Computed values

The (11-20) surface plane of ZnMgSSe in #156 (4.0 Å slab) was studied in HSE06@PBE, where its ionisation energy equals 7.14 eV.
The (11-20) surface of MgCdSSe in P3m1 (6.3 Å film) was studied in PBEsol, where its EA equals 3.74 eV.
NbHf3C4 in #166 was studied in PET-OMat-S (machine-learned potential) (remark: without LO-TO splitting), where its maximum zone-center phonon frequency (no LO-TO splitting) equals 686 1/cm.
The (11-20) surface of AsP in R3m (9.1 Å film) was studied in PBE+D3(BJ) (remark: doubtful: it includes the strain energy of another functional's geometry), where its surface energy per unit area equals 0.88 J m-2.